Relaxed structures from a DFT study of these cases:
- an O vacancy with added 2 H near the interface of HfO2 on Ge(001)
- an O vacancy near the interface of HfO2 on Ge(001)

They can include metastable forms and reference structures, such as a clean host or a free molecule. Learned potentials proposed many of the starting structures, and made any amorphous part.

A periodic cell (Ge88H6Hf37O85), relaxed in r2SCAN:
216
Lattice="11.3521 0 0 0 11.3521 0 -0.0988 -0.4446 27.7928" pbc="T T T"
Ge 0.338 2.422 0.523
Ge 8.166 5.499 0.528
Ge 5.87 7.912 0.508
Ge 11.122 8.723 0.493
Ge 2.628 0.037 0.619
Ge 5.116 3.188 0.629
Ge 3.299 4.955 0.628
Ge 8.804 11.253 0.684
Ge 9.834 6.981 1.697
Ge 7.09 9.75 1.715
Ge 4.208 1.339 1.925
Ge 4.204 6.84 1.937
Ge 6.935 4.047 2.022
Ge 1.471 4.063 1.952
Ge 1.315 9.861 2.004
Ge 10.083 1.351 2.096
Ge 11.295 5.56 3.175
Ge 5.666 11.181 3.197
Ge 2.786 8.359 3.283
Ge 8.489 8.372 3.255
Ge 2.787 2.633 3.446
Ge 8.485 2.701 3.369
Ge 5.636 5.539 3.462
Ge 0.006 11.212 3.538
Ge 7.07 1.204 4.709
Ge 9.921 4.174 4.72
Ge 1.363 6.917 4.685
Ge 4.249 9.792 4.686
Ge 4.207 4.08 4.822
Ge 7.091 6.996 4.764
Ge 9.866 9.745 4.789
Ge 1.425 1.273 4.905
Ge 11.326 8.319 6.149
Ge 5.671 2.642 6.158
Ge 11.323 2.738 6.194
Ge 2.768 5.522 6.167
Ge 8.515 5.575 6.167
Ge 5.651 8.394 6.155
Ge 2.869 11.179 6.21
Ge 8.456 11.18 6.183
Ge 7.088 4.109 7.54
Ge 4.209 6.959 7.549
Ge 4.279 1.252 7.631
Ge 9.895 1.277 7.561
Ge 1.389 4.129 7.645
Ge 9.933 6.943 7.634
Ge 1.411 9.735 7.558
Ge 7.059 9.776 7.626
Ge 5.637 5.526 8.938
Ge -0.026 11.166 8.931
Ge 2.859 2.705 9.02
Ge 8.515 2.727 8.973
Ge 2.807 8.341 9.01
Ge 8.522 8.387 9.036
Ge -0.026 5.531 9.079
Ge 5.65 11.163 9.063
Ge 1.404 1.215 10.312
Ge 7.118 1.281 10.354
Ge 7.055 6.934 10.367
Ge 9.91 4.093 10.484
Ge 4.265 4.172 10.457
Ge 1.397 6.971 10.481
Ge 4.208 9.725 10.476
Ge 9.961 9.799 10.476
Ge 8.588 -0.015 11.813
Ge 0.042 2.593 11.764
Ge 5.732 2.681 11.763
Ge 8.447 5.577 11.841
Ge 2.731 11.16 11.806
Ge 2.808 5.578 11.91
Ge 5.673 8.294 11.861
Ge 0.043 8.406 11.959
Ge 4.135 1.364 13.047
Ge 7.134 9.872 13.091
Ge 1.461 3.977 13.197
Ge 10.123 1.174 13.348
Ge 7.164 4.018 13.268
Ge 9.938 6.925 13.296
Ge 4.284 6.92 13.418
Ge 1.314 9.95 13.472
Ge 5.522 -0.149 14.303
Ge 9.21 3.151 14.438
Ge 10.918 4.963 14.361
Ge 5.38 5.024 14.583
Ge 8.302 8.319 14.553
Ge 3.15 8.785 14.642
Ge 2.874 2.614 14.758
O 6.894 7.256 14.781
Ge 0.462 0.431 15.095
O 4.319 10.144 15.213
O 4.274 3.784 15.303
H 6.237 0.568 15.479
H 11.263 5.191 15.823
O 9.056 2.841 16.277
O 6.072 5.239 16.278
O 2.7 8.547 16.343
H 4.238 1.181 16.405
O 8.357 8.686 16.37
O 3.203 5.869 16.534
O 10.835 -0.089 16.597
H 1.993 3.557 16.824
O 8.637 5.868 16.774
Hf 6.722 7.151 16.797
O 0.03 8.171 17.014
O 5.185 8.255 17.067
O 8.088 0.375 17.183
Hf 7.725 4.094 17.236
O 4.354 0.798 17.294
O 5.908 3.062 17.445
Hf 4.125 9.854 17.447
Hf 1.844 7.006 17.486
O 2.464 3.303 17.634
Hf 4.253 4.61 17.619
O 2.119 10.769 17.555
O 0.24 5.744 17.692
Hf 9.833 1.548 17.944
Hf 6.444 1.21 18.046
Hf 9.916 7.044 17.954
Hf 8.175 9.9 18.131
Hf 0.238 9.96 18.119
Hf 2.337 1.293 18.178
O 6.102 10.424 18.173
O 5.407 5.97 18.589
O 7.749 7.619 18.563
O 0.46 1.344 18.695
O 8.082 2.326 18.805
O 10.306 3.512 18.805
O 9.745 -0.2 18.93
O 9.897 8.87 18.936
O 7.815 4.835 19.022
O 2.509 5.578 18.959
O 1.765 8.404 18.968
Hf 0.457 4.731 19.478
O 3.943 9.91 19.483
O 4.232 3.754 19.831
O 10.376 6.324 19.825
O 5.705 1.021 19.871
O 2.853 1.122 20.021
Hf 6.75 6.436 19.955
O 7.709 10.24 20.116
O 0.569 10.446 20.108
Hf 8.915 3.73 20.396
O 6.005 8.22 20.545
Hf 5.694 10.289 20.555
O 1.239 3.135 20.688
Hf 3.342 5.466 20.814
Hf 2.39 9.188 20.754
O 10.107 1.698 20.897
Hf 9.581 10.3 20.913
Hf 0.819 1.079 21.019
Hf 4.481 2.155 21.011
O 1.235 5.707 21.141
O 3.355 7.42 21.24
O 7.905 5.391 21.308
O 10.481 4.469 21.512
O 5.326 5.791 21.505
O 9.434 8.487 21.816
Hf 10.813 6.751 21.856
O 0.823 8.325 22.023
O 4.161 9.633 21.983
O 8.016 2.981 22.084
O 1.938 10.905 22.107
O 5.399 0.393 22.265
O 10.815 -0.265 22.388
O 8.336 0.038 22.398
Hf 5.119 7.8 22.384
O 3.173 1.819 22.502
O 5.292 3.204 22.614
Hf 0.901 4.047 22.571
O 2.942 4.471 22.551
Hf 9.44 1.658 22.821
Hf 6.763 4.579 22.758
O 6.696 9.243 22.809
O 0.343 2.031 23.046
O 9.439 6.444 23.342
O 6.724 6.743 23.338
Hf 3.607 -0.075 23.351
Hf 0.644 9.773 23.442
O 0.495 5.794 23.576
Hf 8.334 8.205 23.663
Hf 6.749 -0.237 23.797
Hf 3.68 3.282 24.015
O 2.537 9.688 24.18
O 4.577 7.515 24.316
O 9.665 3.437 24.407
O 10.35 8.947 24.399
O 7.374 1.543 24.637
O 1.64 3.676 24.604
O 7.356 4.675 24.668
O 4.986 10.573 24.697
O 9.911 0.972 24.763
O 2.855 1.394 24.876
O 4.777 4.745 24.857
O 8.069 9.947 24.895
Hf 0.836 1.657 25.073
Hf 9.31 5.419 25.057
O 0.498 -0.373 25.177
Hf 6.037 6.311 25.284
Hf 1.332 5.695 25.477
O 8.085 7.079 25.457
Hf 3.603 8.796 25.616
Hf 9.863 10.471 25.638
Hf 8.745 2.314 25.833
O 2.14 7.464 25.758
O 10.907 5.733 26.228
O 10.989 2.353 26.674
O 5.201 7.789 26.666
O 8.621 4.11 26.922
O 2.5 4.809 26.867
O 8.65 0.469 26.995
H 5.487 2.356 27.007
H 0.371 7.951 26.98
O 3.269 9.952 27.205
O 1.449 0.825 27.618
O 6.699 6.028 27.578
O 9.916 9.652 27.61

A periodic cell (Ge88H6Hf37O85), relaxed in r2SCAN:
216
Lattice="11.3521 0 0 0 11.3521 0 -0.0988 -0.4446 27.7928" pbc="T T T"
Ge 0.234 2.425 0.51
Ge 11.027 8.711 0.481
Ge 2.562 0.068 0.62
Ge 5.007 3.192 0.642
Ge 3.198 4.969 0.646
Ge 8.039 5.516 0.586
Ge 5.76 7.934 0.553
Ge 8.73 11.224 0.73
Ge 9.734 6.985 1.716
Ge 7 9.743 1.746
Ge 4.118 1.348 1.956
Ge 6.825 4.03 2.043
Ge 1.367 4.053 1.955
Ge 4.106 6.835 1.963
Ge 1.24 9.854 1.969
Ge 10.009 1.34 2.113
Ge 11.193 5.547 3.179
Ge 5.571 11.173 3.211
Ge 2.688 8.355 3.282
Ge 8.391 8.36 3.275
Ge 8.394 2.689 3.37
Ge 2.675 2.622 3.46
Ge 5.538 5.526 3.478
Ge 11.287 11.185 3.528
Ge 6.979 1.192 4.707
Ge 9.823 4.157 4.724
Ge 1.267 6.906 4.675
Ge 4.157 9.77 4.69
Ge 4.107 4.061 4.817
Ge 6.999 6.972 4.776
Ge 9.787 9.73 4.776
Ge 1.33 1.239 4.92
Ge 5.566 2.618 6.148
Ge 2.673 5.502 6.145
Ge 11.226 8.295 6.139
Ge 11.213 2.706 6.195
Ge 8.414 5.548 6.176
Ge 5.553 8.364 6.16
Ge 2.779 11.141 6.219
Ge 8.377 11.164 6.157
Ge 6.976 4.076 7.533
Ge 4.111 6.91 7.541
Ge 4.185 1.225 7.627
Ge 9.779 1.249 7.57
Ge 1.304 4.098 7.61
Ge 9.845 6.915 7.626
Ge 1.312 9.688 7.556
Ge 6.991 9.758 7.586
Ge 5.526 5.472 8.942
Ge 11.242 11.144 8.913
Ge 2.748 2.674 9.005
Ge 8.378 2.693 8.978
Ge 11.245 5.48 9.043
Ge 2.69 8.259 8.998
Ge 8.433 8.37 9.009
Ge 5.59 11.135 9.018
Ge 1.294 1.197 10.315
Ge 6.972 6.899 10.312
Ge 6.977 1.262 10.384
Ge 9.83 4.047 10.431
Ge 4.141 9.669 10.356
Ge 9.89 9.772 10.447
Ge 4.145 4.106 10.468
Ge 1.307 6.859 10.499
Ge 8.41 5.564 11.744
Ge 2.73 11.127 11.676
Ge 8.515 -0.033 11.772
Ge 5.55 2.62 11.835
Ge 11.257 2.557 11.786
Ge 5.535 8.225 11.765
Ge 11.302 8.33 11.916
Ge 2.671 5.425 11.976
Ge 6.994 9.841 12.909
Ge 7.14 4.008 13.124
Ge 3.904 1.287 13.171
Ge 1.298 3.836 13.334
Ge 9.849 6.884 13.285
Ge 1.389 9.84 13.261
Ge 9.945 1.187 13.394
Ge 4.173 6.845 13.355
Ge 5.472 -0.207 14.24
Ge 10.79 4.948 14.442
Ge 8.144 8.321 14.368
Ge 9.029 3.191 14.505
Ge 5.517 5.145 14.473
Ge 3.148 8.725 14.599
Ge 0.451 0.219 14.743
O 6.761 7.234 14.678
Ge 2.253 2.103 14.919
O 4.518 3.665 15.127
H 5.188 2.971 15.212
O 4.447 9.95 15.193
H 6.287 0.529 15.345
H 11.162 5.227 15.89
O 8.118 8.866 16.116
O 8.635 3.047 16.244
O 6.102 5.283 16.17
O 3.271 5.624 16.281
O 2.651 8.463 16.267
O 11.281 10.787 16.266
H 4.414 1.259 16.433
O 8.644 6.021 16.72
Hf 6.81 7.173 16.725
O 0.249 7.726 16.912
O 4.518 0.897 17.325
O 5.127 8.005 17.285
O 2.462 10.743 17.31
O 5.954 3.04 17.421
Hf 2.082 6.762 17.407
Hf 4.347 9.788 17.427
Hf 7.683 4.297 17.491
Hf 4.354 4.518 17.533
O 8.515 0.503 17.677
Hf 0.722 9.576 17.694
O 6.284 10.518 17.665
O 2.675 3.237 17.917
O 0.513 5.555 18.001
Hf 8.305 9.818 17.953
Hf 6.587 1.25 18.085
Hf 10.089 6.869 18.117
Hf 2.53 1.197 18.165
O 10.118 9.033 18.348
O 6.066 5.604 18.471
O 7.827 7.822 18.5
O 0.582 1.587 18.608
Hf 9.836 1.637 18.791
O 3.237 5.732 18.79
O 2.097 8.275 18.82
O 10.462 3.617 18.949
O 8.027 2.713 18.986
O 8.554 5.331 19.037
Hf 1.077 3.939 19.106
O 4.199 9.942 19.481
O 1.21 10.476 19.611
O 10.188 -0.073 19.795
O 5.865 0.96 19.887
Hf 6.99 6.581 19.932
O 7.695 10.257 19.927
O 3.092 1.136 20
O 4.454 3.75 19.97
O 10.441 6.794 20.057
Hf 9.171 4.1 20.56
O 6.064 8.251 20.561
Hf 2.516 9.181 20.634
O 1.488 5.187 20.686
Hf 5.776 10.323 20.732
Hf 0.684 0.733 20.793
Hf 3.529 5.443 20.777
O 9.999 2.064 20.895
O 1.196 2.732 20.855
Hf 4.598 2.125 21.063
O 3.397 7.39 21.282
Hf 9.144 10.394 21.298
O 8.013 5.638 21.388
O 5.481 5.869 21.477
O 10.576 4.653 21.848
Hf 10.858 6.834 21.979
O 0.864 8.443 21.955
O 9.398 8.541 22.013
O 4.15 9.647 22.014
O 1.918 10.938 22.043
O 8.079 3.237 22.131
O 10.789 -0.156 22.314
O 5.41 0.418 22.336
Hf 5.134 7.817 22.377
O 8.187 0.361 22.462
Hf 1.075 4.008 22.48
O 3.103 4.479 22.544
O 3.273 1.855 22.569
O 5.404 3.253 22.703
O 6.785 9.413 22.698
Hf 6.795 4.696 22.76
Hf 9.507 1.956 22.905
Hf 3.568 -0.029 23.347
O 0.209 2.196 23.328
O 0.864 5.937 23.375
O 6.727 6.867 23.421
Hf 0.612 9.859 23.398
O 9.527 6.497 23.547
Hf 8.316 8.2 23.799
Hf 6.699 -0.142 23.958
Hf 3.798 3.318 24.055
O 2.429 9.827 24.247
O 4.557 7.598 24.313
O 10.357 9.052 24.448
O 9.391 3.419 24.5
O 1.764 3.745 24.583
O 9.41 0.928 24.706
O 7.218 4.765 24.709
O 4.937 10.538 24.692
O 2.951 1.438 24.95
O 6.865 1.614 24.994
O 4.664 4.859 25.005
O 7.99 9.934 24.958
O 0.339 -0.136 25.07
Hf 0.981 1.796 25.183
Hf 9.207 5.412 25.197
Hf 5.953 6.371 25.348
Hf 1.419 5.761 25.368
O 8.049 7.093 25.596
Hf 3.579 8.878 25.615
Hf 9.81 10.567 25.657
O 2.138 7.544 25.779
Hf 8.458 2.285 25.908
O 10.968 5.692 26.062
O 10.91 2.342 26.655
O 5.13 7.855 26.708
O 2.402 4.867 26.903
H 5.383 2.336 27.031
O 8.526 4.131 26.984
H 0.228 7.89 26.957
O 8.557 0.478 27.072
O 3.25 10.024 27.21
O 1.403 0.871 27.597
O 6.574 6.041 27.627
O 9.852 9.672 27.62

A periodic cell (Ge88H6Hf37O85, charge +3, net moment 1 μB), relaxed in r2SCAN:
216
Lattice="11.3521 0 0 0 11.3521 0 -0.0988 -0.4446 27.7928" pbc="T T T"
Ge 10.984 8.865 0.432
Ge 0.42 2.503 0.481
Ge 5.798 7.979 0.547
Ge 2.642 0.068 0.626
Ge 3.321 5.051 0.567
Ge 8.08 5.556 0.605
Ge 8.648 0.075 0.73
Ge 5.123 3.271 0.682
Ge 9.766 7.083 1.684
Ge 7.022 9.831 1.738
Ge 4.184 1.409 1.935
Ge 1.486 4.162 1.917
Ge 10.07 1.484 2.035
Ge 4.14 6.914 1.96
Ge 1.248 9.927 1.953
Ge 6.891 4.128 2.118
Ge 11.263 5.645 3.131
Ge 5.619 11.253 3.218
Ge 2.713 8.438 3.265
Ge 8.438 8.461 3.257
Ge 2.779 2.741 3.437
Ge 8.482 2.783 3.382
Ge 11.315 -0.04 3.48
Ge 5.581 5.642 3.495
Ge 7.049 1.28 4.698
Ge 9.898 4.27 4.712
Ge 1.313 6.993 4.665
Ge 9.839 9.842 4.75
Ge 4.185 9.866 4.678
Ge 4.183 4.166 4.835
Ge 7.049 7.09 4.774
Ge 1.387 1.36 4.869
Ge 5.656 2.726 6.142
Ge 2.722 5.602 6.142
Ge 11.28 8.408 6.115
Ge 2.821 -0.091 6.193
Ge 8.435 -0.093 6.157
Ge 11.287 2.821 6.176
Ge 8.475 5.66 6.157
Ge 5.601 8.483 6.153
Ge 9.856 1.353 7.545
Ge 7.066 4.181 7.539
Ge 4.161 7.027 7.524
Ge 1.349 9.818 7.537
Ge 4.247 1.344 7.593
Ge 1.36 4.208 7.615
Ge 9.894 7.035 7.603
Ge 7.041 9.867 7.591
Ge 11.28 -0.097 8.927
Ge 5.586 5.59 8.912
Ge 5.658 -0.063 9.008
Ge 2.81 2.771 8.99
Ge 8.487 2.793 8.981
Ge 11.292 5.607 9.028
Ge 2.747 8.406 8.971
Ge 8.492 8.477 9.006
Ge 1.378 1.288 10.317
Ge 7.036 6.993 10.291
Ge 4.193 9.838 10.32
Ge 7.098 1.36 10.391
Ge 4.228 4.194 10.427
Ge 9.932 4.157 10.454
Ge 1.324 7.032 10.456
Ge 9.925 9.883 10.464
Ge 2.761 -0.119 11.739
Ge 8.434 5.621 11.741
Ge 5.606 8.406 11.677
Ge -0.005 2.602 11.83
Ge 5.65 2.733 11.813
Ge 8.564 0.047 11.86
Ge 2.744 5.583 11.852
Ge 0.007 8.493 11.947
Ge 6.952 9.979 12.996
Ge 4.037 1.428 13.112
Ge 7.188 4.06 13.189
Ge 1.227 4.188 13.248
Ge 9.839 7.029 13.217
Ge 4.146 7.076 13.156
Ge 1.383 10.02 13.377
Ge 10.058 1.259 13.465
Ge 5.772 5.681 14.254
Ge 5.42 -0.096 14.397
Ge 8.121 8.381 14.38
Ge 10.685 5.136 14.472
Ge 9.094 3.228 14.576
Ge 3.132 8.79 14.605
O 6.836 7.13 14.701
Ge 0.612 0.45 14.961
O 4.4 10.002 15.272
H 6.278 0.584 15.489
Ge 2.341 3.657 15.61
O 4.114 3.128 15.703
H 11.21 5.413 15.871
H 4.274 2.204 15.995
O 5.654 5.407 16.027
H 10.305 10.242 15.959
O 2.884 5.272 16.151
O 8.059 8.748 16.154
O 8.86 2.947 16.322
O 2.837 8.223 16.253
O 11.101 10.662 16.303
O 8.611 5.856 16.759
Hf 6.811 6.998 16.816
O 0.235 7.716 17.009
O 6.156 3.054 17.344
O 2.271 10.588 17.334
O 4.392 0.956 17.395
Hf 2.003 6.7 17.425
O 5.233 7.977 17.408
O 2.24 3.118 17.486
Hf 4.544 4.399 17.534
Hf 4.271 9.665 17.494
O 6.158 10.454 17.631
O 8.369 0.399 17.715
Hf 7.928 4.111 17.658
Hf 6.381 1.151 18.044
O 0.451 5.468 17.996
Hf 0.624 9.483 17.974
Hf 8.105 9.726 18.016
Hf 2.52 1.063 18.069
Hf 10.028 6.85 18.212
O 9.978 9.031 18.294
O 6.238 5.46 18.378
O 0.474 1.428 18.625
O 3.471 5.8 18.591
O 7.832 7.68 18.556
Hf 9.72 1.482 18.832
O 10.271 3.495 18.856
O 2.034 8.17 18.871
Hf 0.86 3.747 19.028
O 7.956 2.604 19.146
O 8.659 5.322 19.196
O 4.119 9.832 19.546
O 4.318 3.571 19.592
O 10.126 -0.194 19.835
O 1.096 10.282 19.788
O 5.772 0.829 19.886
O 2.898 1.025 19.954
Hf 6.968 6.451 20.015
O 7.602 10.115 19.959
O 10.561 6.978 20.065
O 1.532 5.057 20.464
Hf 3.505 5.358 20.607
O 6.021 8.112 20.605
Hf 9.102 3.944 20.68
Hf 0.641 0.668 20.82
O 1.115 2.665 20.793
Hf 2.459 9.056 20.779
Hf 5.714 10.203 20.818
Hf 4.48 2.019 20.934
O 9.974 1.979 20.93
O 3.319 7.235 21.308
Hf 9.08 10.279 21.319
O 5.434 5.726 21.418
O 7.923 5.47 21.485
O 10.619 4.68 21.693
Hf 10.84 6.816 22.03
O 0.831 8.421 22.128
O 9.337 8.438 22.07
O 4.064 9.483 22.098
O 1.855 10.877 22.119
O 5.32 0.304 22.312
O 8.126 3.142 22.333
O 3.141 4.275 22.303
O 10.692 -0.177 22.37
O 8.079 0.261 22.354
O 5.413 3.103 22.41
Hf 1.111 3.968 22.401
Hf 5.076 7.657 22.417
O 3.231 1.748 22.5
O 6.715 9.315 22.716
Hf 6.688 4.557 22.867
Hf 9.527 1.806 22.978
O 0.207 2.224 23.301
O 0.917 5.865 23.296
Hf 3.522 -0.096 23.39
O 6.719 6.721 23.458
Hf 0.523 9.885 23.53
O 9.555 6.414 23.603
Hf 6.682 -0.157 23.944
Hf 3.874 3.161 23.913
Hf 8.284 8.115 23.859
O 4.551 7.517 24.354
O 2.301 9.942 24.442
O 1.908 3.726 24.47
O 4.912 4.793 24.49
O 10.233 9.1 24.519
O 8.736 0.853 24.639
O 9.445 3.25 24.617
O 4.905 10.432 24.681
O 6.324 1.727 24.814
O 7.302 4.489 24.847
O 3.015 1.4 24.913
O 0.02 0.065 25.042
O 7.819 9.804 25.019
Hf 1.052 1.847 25.173
Hf 9.31 5.283 25.254
Hf 1.518 5.75 25.308
Hf 5.988 6.299 25.388
O 8.036 6.931 25.604
Hf 3.611 8.882 25.631
Hf 7.92 2.472 25.729
O 2.116 7.56 25.695
Hf 9.563 10.651 25.672
O 11.084 5.637 26.041
O -0.039 2.63 26.652
O 2.775 4.942 26.715
O 5.153 7.805 26.684
H 0.129 8.047 26.875
O 8.35 0.644 27.046
O 8.55 4.107 27.04
H 5.579 2.471 27.067
O 3.36 9.939 27.296
O 1.48 0.826 27.556
O 6.566 6.026 27.642
O 9.76 9.831 27.611

A periodic cell (Ge88H6Hf37O85, charge +2), relaxed in r2SCAN:
216
Lattice="11.3521 0 0 0 11.3521 0 -0.0988 -0.4446 27.7928" pbc="T T T"
Ge 10.982 8.863 0.43
Ge 0.396 2.507 0.479
Ge 2.635 0.08 0.616
Ge 3.312 5.053 0.581
Ge 8.079 5.559 0.604
Ge 5.794 7.982 0.554
Ge 8.645 0.074 0.726
Ge 5.112 3.278 0.677
Ge 9.76 7.086 1.677
Ge 7.013 9.837 1.731
Ge 4.171 1.418 1.928
Ge 1.467 4.164 1.908
Ge 1.243 9.934 1.943
Ge 10.059 1.483 2.037
Ge 4.133 6.918 1.961
Ge 6.882 4.131 2.111
Ge 11.25 5.647 3.121
Ge 8.427 8.464 3.246
Ge 5.605 11.258 3.205
Ge 2.703 8.445 3.259
Ge 2.758 2.744 3.425
Ge 8.469 2.785 3.377
Ge 11.306 -0.042 3.475
Ge 5.57 5.643 3.492
Ge 7.03 1.283 4.686
Ge 9.888 4.274 4.699
Ge 1.299 6.995 4.651
Ge 9.823 9.844 4.737
Ge 4.174 9.875 4.666
Ge 4.16 4.167 4.819
Ge 7.038 7.096 4.762
Ge 1.373 1.367 4.859
Ge 8.415 -0.092 6.14
Ge 5.633 2.729 6.125
Ge 2.707 5.607 6.13
Ge 8.464 5.664 6.139
Ge 11.264 8.408 6.096
Ge 5.588 8.49 6.139
Ge 2.809 -0.082 6.178
Ge 11.269 2.822 6.165
Ge 9.827 1.358 7.526
Ge 7.043 4.188 7.506
Ge 4.146 7.038 7.506
Ge 1.331 9.827 7.504
Ge 4.234 1.347 7.585
Ge 1.345 4.211 7.602
Ge 9.876 7.042 7.585
Ge 7.023 9.872 7.582
Ge 11.253 -0.101 8.89
Ge 5.58 5.601 8.882
Ge 2.729 8.428 8.941
Ge 5.644 -0.061 9.006
Ge 2.794 2.774 8.979
Ge 8.447 2.795 8.953
Ge 11.27 5.614 9.009
Ge 8.473 8.48 8.996
Ge 1.341 1.275 10.273
Ge 7.011 7.006 10.285
Ge 4.166 9.847 10.314
Ge 7.073 1.371 10.395
Ge 4.233 4.212 10.391
Ge 9.883 4.164 10.406
Ge 1.306 7.063 10.411
Ge 9.904 9.891 10.448
Ge 2.752 -0.086 11.72
Ge -0.037 2.628 11.749
Ge 8.409 5.622 11.726
Ge 5.579 8.415 11.683
Ge 5.605 2.723 11.813
Ge 2.726 5.601 11.774
Ge 8.549 0.052 11.861
Ge -0.012 8.498 11.924
Ge 6.904 10.012 13.002
Ge 3.849 1.583 13.124
Ge 1.342 4.094 13.114
Ge 4.117 7.058 13.146
Ge 7.171 4.058 13.173
Ge 9.843 7.007 13.195
Ge 1.372 10.024 13.344
Ge 10.073 1.282 13.434
Ge 5.306 -0.009 14.341
Ge 5.74 5.658 14.266
Ge 10.8 5.083 14.378
Ge 8.094 8.373 14.373
Ge 9.108 3.247 14.548
Ge 3.104 8.785 14.593
O 6.812 7.117 14.701
Ge 0.628 0.453 14.943
O 4.36 10.031 15.233
H 6.179 0.647 15.448
Ge 2.196 3.548 15.733
O 4.036 3.088 15.766
H 11.283 5.398 15.789
H 10.322 10.239 15.938
H 4.248 2.165 16.001
O 5.628 5.38 16.041
O 8.075 8.73 16.148
O 2.836 5.199 16.21
O 2.819 8.225 16.248
O 8.824 2.971 16.29
O 11.114 10.658 16.294
O 8.606 5.856 16.757
Hf 6.784 6.989 16.817
O 0.243 7.697 17.003
O 2.275 10.596 17.335
O 4.414 0.837 17.446
O 6.115 3.027 17.371
Hf 2.016 6.681 17.425
O 5.232 8.018 17.362
Hf 4.289 9.733 17.452
Hf 7.884 4.112 17.637
Hf 4.474 4.35 17.56
O 6.211 10.444 17.617
O 8.412 0.391 17.714
O 2.461 3.137 17.815
Hf 6.416 1.133 18.046
O 0.465 5.461 18.026
Hf 0.648 9.471 17.963
Hf 8.138 9.71 18.003
Hf 2.557 1.05 18.171
Hf 10.04 6.822 18.193
O 10.005 9.01 18.31
O 6.223 5.467 18.382
O 0.511 1.432 18.648
O 3.467 5.8 18.632
O 7.832 7.676 18.551
Hf 9.754 1.484 18.83
O 10.313 3.482 18.886
O 2.011 8.154 18.896
O 7.982 2.598 19.12
Hf 0.907 3.764 19.098
O 8.652 5.296 19.173
O 4.133 9.829 19.523
O 4.411 3.604 19.704
O 10.149 -0.196 19.844
O 1.135 10.311 19.777
O 5.816 0.829 19.897
O 2.964 1.01 20.042
Hf 6.98 6.449 20.002
O 7.621 10.108 19.954
O 10.531 6.936 20.07
O 1.55 5.07 20.534
Hf 3.537 5.358 20.647
O 6.032 8.114 20.596
Hf 9.124 3.945 20.663
Hf 0.646 0.665 20.845
O 1.146 2.654 20.843
Hf 2.477 9.057 20.765
Hf 5.722 10.203 20.795
O 9.991 1.972 20.936
Hf 4.545 2.024 20.984
O 3.348 7.247 21.322
Hf 9.089 10.278 21.316
O 7.951 5.479 21.474
O 5.46 5.74 21.452
O 10.63 4.658 21.716
Hf 10.846 6.806 22.023
O 0.84 8.417 22.115
O 9.355 8.441 22.076
O 4.083 9.502 22.086
O 1.861 10.882 22.137
O 5.346 0.306 22.317
O 8.133 3.143 22.312
O 10.7 -0.186 22.383
O 8.094 0.262 22.359
Hf 1.127 3.968 22.44
O 3.156 4.306 22.369
Hf 5.105 7.675 22.42
O 3.267 1.765 22.539
O 5.434 3.118 22.487
O 6.732 9.309 22.719
Hf 6.725 4.574 22.867
Hf 9.537 1.814 22.973
O 0.215 2.208 23.325
O 0.912 5.867 23.323
Hf 3.537 -0.089 23.392
O 6.735 6.724 23.472
Hf 0.538 9.872 23.528
O 9.56 6.41 23.601
Hf 6.698 -0.159 23.945
Hf 8.301 8.116 23.862
Hf 3.882 3.176 23.961
O 4.566 7.53 24.356
O 2.319 9.934 24.436
O 1.897 3.72 24.507
O 10.246 9.089 24.527
O 8.774 0.855 24.642
O 9.447 3.263 24.604
O 4.896 4.802 24.586
O 4.919 10.436 24.682
O 6.355 1.711 24.839
O 7.311 4.499 24.845
O 3.021 1.396 24.941
O 7.834 9.805 25.021
O 0.047 0.038 25.055
Hf 1.057 1.832 25.194
Hf 9.315 5.291 25.257
Hf 1.514 5.754 25.326
Hf 5.993 6.309 25.399
O 8.057 6.937 25.616
Hf 3.618 8.885 25.632
Hf 7.949 2.467 25.735
O 2.126 7.563 25.707
Hf 9.583 10.646 25.673
O 11.081 5.646 26.063
O -0.086 2.608 26.648
O 2.75 4.943 26.737
O 5.155 7.815 26.691
H 0.124 8.05 26.871
O 8.36 0.646 27.044
O 8.552 4.106 27.043
H 5.557 2.479 27.06
O 3.359 9.954 27.29
O 1.473 0.844 27.55
O 6.566 6.032 27.644
O 9.76 9.83 27.614
